DFT results

We ran r²SCAN on silver on the tantalum site in orthorhombic TaPd2 (space group Immm, #71) (1 in 9) and found that its density of states within about 0.4 eV of the Fermi energy is 0.546 states/eV per atom. When hexagonal Sc2SnN (space group P6_3/mmc, #194) is calculated with r²SCAN, the density of states within about 0.4 eV of the Fermi energy is 0.334 states/eV per atom. When a neutral tin monovacancy (11-fold site) in rhombohedral Ca2Pd3Sn2 (space group R3m, #160) (28-atom cell) is calculated with vdW-DF-C09, the density of states within about 0.4 eV of the Fermi energy is 0.488 states/eV per atom. We ran r²SCAN+SOC on silver on the indium site in tetragonal RuIn2 (space group P4/mmm, #123) (1 in 16) and found that its density of states within about 0.4 eV of the Fermi energy is 0.464 states/eV per atom. When a neutral tantalum monovacancy (next to 2 Mo, 6 Ta and 6 W) in monoclinic Ta5W5Mo2 (space group C2/m, #12) (36-atom cell) is calculated with HSE03, the density of states within about 0.4 eV of the Fermi energy is 0.560 states/eV per atom. When orthorhombic Nb2VRu6Zn3 (space group Immm, #71) is calculated with HSE03, the density of states within about 0.4 eV of the Fermi energy is 0.670 states/eV per atom and the ΔE_mix vs. Fm-3m NbRu2Zn and Fm-3m VRu2Zn is 3.343 meV/atom. We ran HSE on a neutral H interstitial in RhPt2 (space group I4/mmm) (27-atom cell) and found that its density of states within about 0.4 eV of the Fermi energy is 1.141 states/eV per atom. We ran HSE on a neutral copper monovacancy (site 2 of 2) in tetragonal MgAgCu2 (space group I-4m2, #119) (32-atom cell) and found that its density of states within about 0.4 eV of the Fermi energy is 0.235 states/eV per atom. We ran vdW-DF-cx on L12 VRh3 and found that its density of states within about 0.4 eV of the Fermi energy is 0.753 states/eV per atom. We ran MGGAC on molybdenum on the germanium site in hexagonal Ni2Ge (space group P6_3/mmc, #194) (16.7% Mo) and found that its density of states within about 0.4 eV of the Fermi energy is 0.600 states/eV per atom. When a neutral sulfur monovacancy in cubic ordered ScSe0.25S0.75 (space group Pm-3m, #221) (32-atom cell) is calculated with OFR2, the density of states within about 0.4 eV of the Fermi energy is 0.581 states/eV per atom. We ran r²SCAN-L on gold on the ruthenium site (next to 4 Al, 1 Pt, 5 Ru and 4 Ti) in tetragonal TiRu2Pt2Al3 (space group P4mm, #99) (1 in 8) and found that its density of states within about 0.4 eV of the Fermi energy is 0.414 states/eV per atom. We ran r²SCAN on a neutral Al vacancy (next to 2 Al and 10 Ni) in Ni7Al3 (space group C2/m) (30-atom cell) and found that its density of states within about 0.4 eV of the Fermi energy is 0.876 states/eV per atom. When manganese on the copper site in orthorhombic Cu2GeSe3 (1 in 10) is calculated with r²SCAN, the density of states within about 0.4 eV of the Fermi energy is 0.167 states/eV per atom, the spin polarisation near the Fermi level is 0.79 %, the total spin magnetic moment of the cell is 4.825 μ_B and the largest single-site spin moment (m_max) is 4.345 μ_B. We ran r²SCAN+rVV10 on hexagonal Y2PdAs2 (space group P6_3mc, #186) and found that its density of states within about 0.4 eV of the Fermi energy is 0.186 states/eV per atom. When a neutral interstitial hydrogen atom in monoclinic Si11C3 (space group Cm, #8) (42-atom cell) is calculated with GFN1-xTB (tight binding), the density of states within about 0.4 eV of the Fermi energy is 0.128 states/eV per atom. When iridium on the silicon site in hexagonal YSi2 (space group P6/mmm, #191) (2.08% Ir) is calculated with GGA-PBEsol, the density of states within about 0.4 eV of the Fermi energy is 0.476 states/eV per atom. We ran r²SCAN on a neutral oxygen monovacancy (next to 2 O, 1 Ru and 2 W) in orthorhombic RuWO5 (space group Pmma, #51) (28-atom cell) and found that its density of states within about 0.4 eV of the Fermi energy is 0.239 states/eV per atom. When a neutral Al vacancy (next to 4 Al and 12 Fe) in ScFe8Al3 (space group P3m1) (36-atom cell) is calculated with GGA-PBEsol, the density of states within about 0.4 eV of the Fermi energy is 1.088 states/eV per atom, the spin polarisation near the Fermi level is -3.86 %, the total spin magnetic moment of the cell is 24.02 μ_B and the largest single-site spin moment (m_max) is 1.366 μ_B. We ran HISS on a neutral palladium monovacancy in trigonal PdAuSnBi (space group P3m1, #156) (36-atom cell) and found that its density of states within about 0.4 eV of the Fermi energy is 0.350 states/eV per atom. When rhombohedral MgRh2BiO6 (space group R3, #146) is calculated with SCAN (remark: doubtful: the average over energy may be far from the value at the Fermi level itself, and can even change the other way), the density of states within about 0.4 eV of the Fermi energy is 0.270 states/eV per atom. We ran r²SCAN+D3(BJ)-ATM+SOC on monoclinic TaW3S4Se4 (space group Cm, #8) and found that its density of states within about 0.4 eV of the Fermi energy is 0.243 states/eV per atom. When Fe substituting for Mn (next to 4 Co and 4 Mn) in inverse Heusler Mn2CoGa (space group F-43m) (1 in 16) is calculated with r²SCAN, the density of states within about 0.4 eV of the Fermi energy is 0.354 states/eV per atom, the spin polarisation near the Fermi level is 12.31 %, the total spin magnetic moment of the cell is 65 μ_B and the largest single-site spin moment (m_max) is 3.704 μ_B. We ran r²SCAN on titanium on the zirconium site in monoclinic Zr2PtSi2 (space group C2/m, #12) (1 in 14) and found that its density of states within about 0.4 eV of the Fermi energy is 0.519 states/eV per atom. We ran OFR2 on magnesium on the indium site in blue gold (AuIn2) (1 in 16) (remark: doubtful) and found that its density of states within about 0.4 eV of the Fermi energy is 0.311 states/eV per atom. When a neutral zinc monovacancy (4-fold site) in tetragonal BaPtZn3 (space group I4mm, #107) (25-atom cell) is calculated with HSE, the density of states within about 0.4 eV of the Fermi energy is 0.401 states/eV per atom. We ran vdW-DF3-opt2 on orthorhombic CoCuInBi (space group Pmn2_1, #31) and found that its density of states within about 0.4 eV of the Fermi energy is 0.686 states/eV per atom. We ran GGA-PBEsol on orthorhombic BaPd4B (space group Pnma, #62) and found that its density of states within about 0.4 eV of the Fermi energy is 0.292 states/eV per atom. We ran WC on cubic V3Al (space group Pm-3n, #223) and found that its density of states within about 0.4 eV of the Fermi energy is 1.529 states/eV per atom. We ran r²SCAN+SOC on Zr2PdSi2 (space group Immm) and found that its density of states within about 0.4 eV of the Fermi energy is 0.559 states/eV per atom. We ran HISS on orthorhombic Mg4NiRhCo2Sb4 (space group I222, #23) and found that its density of states within about 0.4 eV of the Fermi energy is 0.250 states/eV per atom, its spin polarisation near the Fermi level is 1.80 % and its largest single-site spin moment (m_max) is 1.747 μ_B. We ran MS-B86bl on a neutral zirconium monovacancy (site 2 of 3) in monoclinic Zr5P2Se4 (space group C2/m, #12) (33-atom cell) and found that its density of states within about 0.4 eV of the Fermi energy is 0.370 states/eV per atom.